- MgHg<sub>2</sub>S<sub>3</sub> (space group No. 44): r²SCAN+rVV10 magnetic moment per atom 0.0 μ_B/atom